{"compound": "InBi4Se7", "space_group": "P-3m1, trigonal", "system": "+2% biaxial strain in the (0001) plane, other dimensions held", "method": "r2SCAN+D3(BJ)", "theoretical energy gap [eV]": 0.0}
{"compound": "Pt4S5Te3", "space_group": "Pm, monoclinic", "system": "+3% shear strain between [100] and [010]", "method": "HSE06+D3(BJ)", "theoretical energy gap [eV]": 0.0}
{"compound": "Ti3NbSi2", "space_group": "Fmm2, orthorhombic", "system": "on the lattice of ZrTi3Si2", "method": "r2SCAN-L", "theoretical energy gap [eV]": 0.0}
{"compound": "CuNiO2", "space_group": "I4_122, tetragonal", "system": "+2% biaxial strain in the (100) plane", "method": "PBEsol+DMFT", "theoretical energy gap [eV]": 2.1, "experiment": "CuNiO2 (phase not stated): band gap = 2.4 eV (sol-gel film, grain size 115 nm)"}
{"compound": "RuPt3", "space_group": "P4/nmm", "system": "at 10 GPa", "method": "DFT-HSE06", "theoretical energy gap [eV]": 0.0}
{"compound": "CsBi4Te6", "space_group": "C2/m, monoclinic", "system": "+2% biaxial strain in the (100) plane, other dimensions held", "method": "WC", "theoretical energy gap [eV]": 0.5, "experiment": "unstrained CsBi4Te6 (C2/m): band gap = 0.08 eV (approximate)"}
{"compound": "ZrTiSnS6", "space_group": "R-3, rhombohedral", "system": "R-3 order with 100% unlike pairs", "method": "GLLB-SC", "theoretical energy gap [eV]": 1.3}
{"compound": "MoSe2", "space_group": "C2/m, monoclinic", "system": "at 2 GPa", "method": "DFT-r2SCAN", "theoretical energy gap [eV]": 0.0, "experiment": "MoSe2 (layer-type, P63/mmc) at ambient pressure: band gap = 1.1 eV"}
{"compound": "33R-SiC", "space_group": "R3m", "system": "at 4 GPa", "method": "DFT-PBEsol", "theoretical energy gap [eV]": 1.9, "experiment": "SiC (33R, R3m) at ambient pressure: band gap = 3.0 eV"}
{"compound": "CaIrAlSn", "space_group": "Cmc21", "system": "at 2 GPa", "method": "DFT-HSE06", "theoretical energy gap [eV]": 0.0}
{"compound": "Fe4Pd3", "space_group": "I4/mmm, tetragonal", "system": "on the lattice of Fe4Co3", "method": "DFT-r2SCAN", "theoretical energy gap [eV]": 0.0}
{"compound": "KNaUCl6", "space_group": "Cm, monoclinic", "method": "DFT-r2SCAN", "theoretical energy gap [eV]": 1.1}
{"compound": "wurtz-stannite MgCu2SiSe4", "method": "mBJ", "theoretical energy gap [eV]": 1.7}
{"compound": "Co7Al", "space_group": "Fm-3m, cubic", "system": "+1.6% biaxial strain in the (001) plane", "method": "PBEsol+DMFT", "theoretical energy gap [eV]": 0.0}
{"compound": "Ca2Ag2Ni7Au", "space_group": "Pm, monoclinic", "method": "optB86b-vdW", "theoretical energy gap [eV]": 0.0}
{"compound": "Sc2PdSb3", "space_group": "P-4m2, tetragonal", "method": "DFT-HSE06", "theoretical energy gap [eV]": 0.0}